Simulation summary

A (211)-oriented surface of pyrochlore Lu₂Ge₂O₇ was studied in DFT (r2SCAN), where its ionization potential equals 6.2 eV.

Within r2SCAN+rVV10, a (110)-oriented surface of Zn₂SnSiN₄ [#33] is found to have an ionization potential of 5.6 eV.